Computed values

Ga4ScAlAs6 (Cm); PET-OMAD-S+D3(BJ) (machine-learned potential); formation energy: -0.3 eV atom⁻¹